Compound; System; Theory; Remark; Result
reaction Rh(MeCp)* + H* → Rh* + MeCpH* on Rh(111); MeCpH: 1-methylcyclopentadiene; harmonic transition-state theory on r²SCAN+rVV10//rev-vdW-DF2; "the same calculation in rev-vdW-DF2 missed its lab check on barriers; the saddle is only one stage's, and another may be higher; DFT didn't follow the whole path; the slab's lower magnetic state isn't used"; "log10 of the forward rate coefficient in s⁻¹ per surface site at 200 °C, for unit coverages of the reactants -0.2; log10 of the forward rate coefficient in s⁻¹ per surface site at 300 °C, for unit coverages of the reactants 1.9; log10 of the forward rate coefficient in s⁻¹ per surface site at 400 °C, for unit coverages of the reactants 3.3; log10 of the backward rate constant in site⁻¹ s⁻¹ at 300 °C and unit coverages 10.2"
CH2C(O)O* → CH2* + CO2* on Co(0001); -; harmonic transition-state theory on rev-vdW-DF2; this method missed its lab check on barriers; "log10(k1/s⁻¹), forward step, T = 200 °C 6.7; log10(k1/s⁻¹), forward step, T = 300 °C 7.9; log10(k1/s⁻¹), forward step, T = 400 °C 8.7; log10 of the backward rate constant in site⁻¹ s⁻¹ at 300 °C and unit coverages 7.2"
reaction Mo(PhEt)2* → Mo(cyclo[C(CHCH3)CHCHCHCHCH])(PhEt)* + H* on Mo(110) precovered with 9.1 H per nm²; 1.75 nm² cell, PhEt: ethylbenzene; harmonic transition-state theory on r²SCAN+rVV10//rev-vdW-DF2; "the same calculation in rev-vdW-DF2 missed its lab check on clean surfaces' barriers; may be too fast, as any rise to the separated fragments isn't counted"; "log10(k1/s⁻¹), forward step, T = 200 °C 11.9; log10(k1/s⁻¹), forward step, T = 300 °C 12.1; log10(k1/s⁻¹), forward step, T = 400 °C 12.3"
reaction Ir(EtCp)(cod)* → Ir(cyclo[C(CHCH3)CHCHCHCH])(cod)* + H* on Ir(111) precovered with 7.4 O per nm²; 1.61 nm² cell, cod: 1,5-cyclooctadiene; harmonic transition-state theory on rev-vdW-DF2; "this method missed its lab check on clean surfaces' barriers; includes a transfer of charge that depends on the cell, and is probably overstated; may be too fast, as any rise to the separated fragments isn't counted"; "log10(k1/s⁻¹), forward step, T = 200 °C 0.3; log10(k1/s⁻¹), forward step, T = 300 °C 2.5; log10(k1/s⁻¹), forward step, T = 400 °C 4.0"
surface reaction Al(CH3)3(ads) + NiCl2(ads) → Al(CH3)3Cl(ads) + NiCl(ads) on Al/Ni-terminated NiAl(110); -; harmonic transition-state theory on RPBE//rev-vdW-DF2; "close to its periodic image, so may depend on the cell's size; a lower path, on which other bonds change too, may exist; only an estimate, as no saddle converged; further bonds break past the saddle"; "log10 of the forward rate coefficient in s⁻¹ per surface site at 200 °C, for unit coverages of the reactants -1.2; log10 of the forward rate coefficient in s⁻¹ per surface site at 300 °C, for unit coverages of the reactants 1.0; log10 of the forward rate coefficient in s⁻¹ per surface site at 400 °C, for unit coverages of the reactants 2.6; log10 of the backward rate constant in site⁻¹ s⁻¹ at 300 °C and unit coverages 2.2"
CH2NH* → CHNH* + H* on Ru(10-11); -; harmonic transition-state theory on r²SCAN+rVV10//rev-vdW-DF2; the same calculation in rev-vdW-DF2 missed its lab check on barriers; "log10(k1/s⁻¹), forward step, T = 200 °C 12.7; log10(k1/s⁻¹), forward step, T = 300 °C 12.8; log10(k1/s⁻¹), forward step, T = 400 °C 12.9; log10 of the backward rate constant in site⁻¹ s⁻¹ at 300 °C and unit coverages 6.9; log10 of the reactive uptake coefficient per gas-surface collision at T = 300 °C 0.0"
the reaction MoH2(Cp)* → MoH(Cp)* + H* on Si-terminated Mo3Si(110); -; harmonic transition-state theory on r²SCAN+rVV10//rev-vdW-DF2; the same calculation in rev-vdW-DF2 missed its lab check on barriers; "log10(k1/s⁻¹), forward step, T = 200 °C 11.4; log10(k1/s⁻¹), forward step, T = 300 °C 11.7; log10(k1/s⁻¹), forward step, T = 400 °C 11.9; log10 of the backward rate constant in site⁻¹ s⁻¹ at 300 °C and unit coverages 11.1"
reaction Ru(dmbd)(CO)* → Ru(dmbd)* + CO* on Al-terminated RuAl(100); dmbd: 2,3-dimethylbutadiene; harmonic transition-state theory on RPBE//rev-vdW-DF2; -; "log10(k1/s⁻¹), forward step, T = 200 °C -8.3; log10(k1/s⁻¹), forward step, T = 300 °C -4.5; log10(k1/s⁻¹), forward step, T = 400 °C -1.9; log10 of the backward rate constant in site⁻¹ s⁻¹ at 300 °C and unit coverages 6.6"
AlI3* → AlI2* + I* on Al/Ir-terminated IrAl(110); -; harmonic transition-state theory on r²SCAN+rVV10//rev-vdW-DF2; "the same calculation in rev-vdW-DF2 missed its lab check on barriers; it probably has a faster way to split"; "log10(k1/s⁻¹), forward step, T = 200 °C 12.3; log10(k1/s⁻¹), forward step, T = 300 °C 12.3; log10(k1/s⁻¹), forward step, T = 400 °C 12.3; log10 of the backward rate constant in site⁻¹ s⁻¹ at 300 °C and unit coverages 11.5; log10 of the reactive uptake coefficient per gas-surface collision at T = 300 °C 0.0"
the reaction Ta(N(CH3)2)5* → Ta(N(CH3)2)4* + N(CH3)2* on Si-terminated TaSi2(10-12); -; harmonic transition-state theory on r²SCAN+rVV10//rev-vdW-DF2; the same calculation in rev-vdW-DF2 missed its lab check on barriers; "log10(k1/s⁻¹), forward step, T = 200 °C 5.5; log10(k1/s⁻¹), forward step, T = 300 °C 6.3; log10(k1/s⁻¹), forward step, T = 400 °C 6.9; log10 of the backward rate constant in site⁻¹ s⁻¹ at 300 °C and unit coverages -9.9; log10 of the reactive uptake coefficient per gas-surface collision at T = 300 °C -3.6"
dissociation of adsorbed Al(CH3CH(CH2)CH3)2Cl into adsorbed Al(CH3CH(CH2)CH3)Cl and CH3CH(CH2)CH3 on Al/Sc-terminated Al3Sc(111); -; harmonic transition-state theory on RPBE//rev-vdW-DF2; -; "log10(k1/s⁻¹), forward step, T = 200 °C 5.5; log10(k1/s⁻¹), forward step, T = 300 °C 6.8; log10(k1/s⁻¹), forward step, T = 400 °C 7.7; log10 of the backward rate constant in site⁻¹ s⁻¹ at 300 °C and unit coverages 5.9; log10 of the reactive uptake coefficient per gas-surface collision at T = 300 °C -9.9"
the reaction CpH* → (Cp)* + H* on Si-terminated hexagonal MoSi2(10-11); -; harmonic transition-state theory on RPBE//rev-vdW-DF2; -; "log10(k1/s⁻¹), forward step, T = 200 °C 3.3; log10(k1/s⁻¹), forward step, T = 300 °C 5.0; log10(k1/s⁻¹), forward step, T = 400 °C 6.2; log10 of the backward rate constant in site⁻¹ s⁻¹ at 300 °C and unit coverages 6.3; log10 of the reactive uptake coefficient per gas-surface collision at T = 300 °C -9.7"